CTeThZr₂ in #63 by DFT (r2SCAN) -> mass density 8.57 g/cm³, energy relative to the most stable decomposition products 225 meV per atom, crystal binding energy relative to isolated atoms 6.16 eV per atom, density of states at the Fermi level 0.49 per eV per atom
GaMo₂N in #63 by DFT (r2SCAN) -> V/N 13 Å3/atom
Co₂NNi₂ in #51 by DFT (r2SCAN) -> modulus of elasticity in shear 81 GPa, Young's modulus 215 GPa
B₂FeY in #62, (011) facet by DFT (r2SCAN) -> WF 2.2 eV
NaTe₂ in #140 by DFT (r2SCAN) -> V/N 31 Å3/atom
silver monoiodide (AgI) in #139 by HSE06+D3 -> calculated band-gap energy 1.5 eV [measured: AgI (cubic): band gap = 2.8 eV]
S₉Sc₆Se₃TlY₂ in #164 by DFT (r2SCAN) -> V/N 26 Å3/atom
GeScSe in #164 by HSE06+D3 -> mass density 4.94 g/cm³, energy relative to the most stable decomposition products 261 meV per atom
hexagonal Ni2In in P63/mmc by DFT (r2SCAN) -> mass density 9.45 g/cm³, energy relative to the most stable decomposition products 143 meV per atom, crystal binding energy relative to isolated atoms 3.89 eV per atom, density of states at the Fermi level 0.49 per eV per atom
Hf₁₂N₁₃ in #87, (130) facet by DFT (r2SCAN) -> surface formation energy 1.8 J/m^2
Br₄GeRb₂ in #62, (010) facet by DFT (r2SCAN) -> ionization energy 6.3 eV
CsHf₈N₁₆Zr₄ in #166 by DFT-PBEsol -> V/N 16 Å3/atom